Simulation summary

Within r2SCAN meta-GGA, orthorhombic Ca-Ru-Sn compound CaRuSn2 [Cmcm] is found to have an electrons per atom (filled shells, Ru 4d) of 7.7, a band centre from the Fermi level (filled shells, Ru 4d) of -1.81 eV, an electrons per atom (filled shells, Sn 5s) of 1.5, a band centre from the Fermi level (filled shells, Sn 5s) of -7.57 eV, an electrons per atom (filled shells, Sn 5p) of 2.9 and a band centre from the Fermi level (filled shells, Sn 5p) of -2.90 eV.
Within r2SCAN+rVV10, rhombohedral La8PtAs3Te4 [R-3m] is found to have a band centre from the Fermi level (filled shells, As 4s) of -10.50 eV, an electrons per atom (filled shells, As 4p) of 3.8, a band centre from the Fermi level (filled shells, As 4p) of -2.51 eV, an electrons per atom (filled shells, Te 5s) of 1.6, a band centre from the Fermi level (filled shells, Te 5s) of -11.83 eV and an electrons per atom (filled shells, Te 5p) of 4.4.
tetragonal strontium zinc germanide SrZn2Ge2 [P4/nmm] was studied in r2SCAN meta-GGA, where its volume equals 20.2 Å³ per atom.
Within r2SCAN+rVV10, tetragonal Ba-Mg-Ag-Bi compound BaMgAgBi2 [I-4m2] is found to have a reflectance (450 nm) of 48 %, a reflectance (550 nm) of 43 %, a reflectance (633 nm) of 39 % and a reflectance (650 nm) of 39 %.
Within r2SCAN+rVV10, CsSmS2 [P63/mmc] is found to have a bulk modulus of 46 GPa.
trigonal Sr-Pt-Ag compound Sr6Pt2Ag [P-31m] was studied in r2SCAN meta-GGA, where its reflectance (450 nm) equals 35 %, its reflectance (550 nm) equals 66 %, its reflectance (633 nm) equals 65 % and its reflectance (650 nm) equals 64 %.
tetragonal Ni-Rh-In compound NiRh3In4 [I4/mmm] was studied in r2SCAN meta-GGA, where its interband ε2 (0.5 eV) equals 47, its interband ε2 (0.75 eV) equals 20, its interband ε2 (1 eV) equals 15, its interband ε2 (1.25 eV) equals 14, its interband ε2 (1.5 eV) equals 14 and its interband ε2 (2 eV) equals 12.
TiCo2Al5 [I4/mmm] was studied in r2SCAN meta-GGA, where its density equals 4.62 g/cm³.